| Compound | Symmetry | Functional | Result |
|---|---|---|---|
| RaAlH5 | Pna21 | r²SCAN | calculated band gap Eg 3.3 eV |
| As2 Mn2 Yb1 | P-3m1, trigonal | r²SCAN | magnetic moment per atom 0.0 μB/atom |
| Cs1 Li1 S3 Th1 | Cmcm, orthorhombic | r2SCAN+rVV10 | DOS effective mass md* of the conduction band 2.4 m₀; effective density of states in the conduction band at 300 K 9.6e+19 cm^-3; spacing of the two lowest CBs 0.25 eV; effective mass of a hole (m*h) 2.0 m₀; density-of-states mass md* for holes 3.1 m₀; NV (300 K) 1.3e+20 cm^-3 |
| Al1 Pd3 Zn2 | Cmmm, orthorhombic | r²SCAN | D(EF) 0.36 per eV per atom |
| delta′-LiAl3 | Pm-3m | r²SCAN | formation energy from the elements -0.1 eV per atom |
| C4H16CoN11O3 | C2/c | r2SCAN + SOC | valence-band spin splitting 0.00 meV; VB spin-splitting coefficient α 0.00 eV Å; spin splitting ΔCB 0.00 meV; conduction-band spin-splitting coefficient α 0.00 eV Å |
| Cs3 Cu2 I5 | Pnma, orthorhombic | r2SCAN+rVV10 shifted to the HSE06 gap | n (E ∥ a, λ = 589 nm) 1.92; refractive index nb at 589 nm 1.96; refractive index along the c axis at 589 nm 1.96 |
| La3Os | Pnma | r²SCAN | crystal density 8.03 g/cc |